Calculated properties

LiTCB (#215), Ga(B) center, 1 in 4 by DFT-PBEsol => calculated widest gap near the Fermi level 6.220 eV, calculated gap between filled and empty levels 6.220 eV
SrAuP (Pmmm) by LAK => density of states within about 0.4 eV of the Fermi level 0.200 states/eV per atom
La1 Ni1 Zn1 (#189) by LAK => density of states within about 0.4 eV of the Fermi level 0.654 states/eV per atom
Cu1 Rh2 Zr1 (#225), neutral Zr(Cu) center, 32-atom cell by HSE03 => density of states within about 0.4 eV of the Fermi level 0.319 states/eV per atom